Computed values

titanium disilicide in No. 70, V_Ti–F complex; r2SCAN+rVV10 on rescaled r2SCAN geometries (remark: not checked against measurements); log10 of the vacancy concentration per host atom required to trap 50% of the F at 100 °C: -25.3; log10 of the vacancy concentration per host atom required to trap 50% of the F at 400 °C: -14.2; log10 of the vacancy concentration per host atom required to trap 50% of the F at 800 °C: -9.1